amorphous InGaZnO_x (In/Ga/Zn molar ratio 1/1/2), Zn atom (neighbours O at 1.97, 2.03 and 2.11 Å; H at 1.64 Å; nearest metal Zn at 2.77 Å; 1.64 Å from the defect) at interstitial H (charge -1; as H on metal; nearest metals Zn at 1.6 Å, Zn at 1.9 Å, Zn at 2.6 Å, Ga at 2.8 Å and Zn at 3.2 Å); LAK on r2SCAN geometries (remark: such values missed their lab check; a learned potential made the glass; usually not the lowest form at this charge); ⁶⁷Zn quadrupolar coupling constant C_Q: 44.8 MHz; electric field gradient asymmetry parameter: 0.28
amorphous HfO₂ (6.7 F nm⁻²), etch step HBr(g) → Br (on 1 Hf) + H (on 1 O) (HBr splitting its H-Br bond, starting over Hf and O), lateral cell area of 1.19 nm²; RPBE//r2SCAN+rVV10 (remark: not checked against measurements; one patch of a glass that a learned potential made; the surface is metastable, as it has a lower form); adsorption energy before reaction (negative if bound): 0.04 eV; energy of reaction, separated reactants to product: -0.43 eV
clean Ge(001)-2×1, reaction BH3(g) → BH2* + H* (dissociative adsorption) at the two atoms of one dimer (bare Ge and bare Ge), 2.56 nm² cell; HSE06-D3(BJ)//r2SCAN+rVV10 (remark: r2SCAN+rVV10 missed its lab check on barriers; other bonds change too); reverse barrier height E_b,rev: 0.18 eV
F on O's site in amorphous In-Zn oxide (In:Zn = 1:3), at an O site originally bonded to Zn at 1.96 Å, Zn at 1.96 Å, Zn at 2.00 Å, Zn at 2.05 Å; r²SCAN (remark: a learned potential made the glass; not checked against measurements; one site in one model); reaction energy ΔE for V_O (charge 0) + ½F₂ → filled site (charge +1) with E_F at the conduction band minimum (negative if favourable): -5.26 eV; reaction energy ΔE for V_O (charge +2) + ½F₂ → filled site (charge +1) with E_F at the conduction band minimum (negative if favourable): -4.80 eV